Calculated properties

Q: What does HSE06 hybrid DFT give for Ba4In6O13 (Iba2)?
A: The electron complexity factor (HSE06) is 1, the HSE06 electron effective mass along the lightest direction is 0.29 mₑ, the largest principal electron effective mass (HSE06) is 0.32 mₑ, the smallest HSE06-calculated vertical energy difference between the electron band and the next band near the CB edge is 1.53 eV, the assured Fermi surface complexity factor for electrons from HSE06 is 1 and the assured HSE06 electron DOS effective mass is 0.30 mₑ.

Task: estimate the HSE06 hybrid DFT result for MgHgO₂ (R3̄m).
Answer: electron complexity factor (HSE06) 9.2, HSE06 electron effective mass along the lightest direction 0.33 mₑ, largest principal electron effective mass (HSE06) 1.46 mₑ, assured Fermi surface complexity factor for electrons from HSE06 9.2, assured HSE06 electron DOS effective mass 1.92 mₑ and smallest HSE06 direct gap between the first and second conduction bands near the band edge (up to 5 eV) 3.40 eV